{"compound": "RuAg2Zn5", "space_group": "I4/mmm", "method": "DFT-r2SCAN", "reflectivity at 450 nm [%]": 51, "reflectivity at 550 nm [%]": 45, "reflectivity at 633 nm [%]": 49, "reflectivity at 650 nm [%]": 50}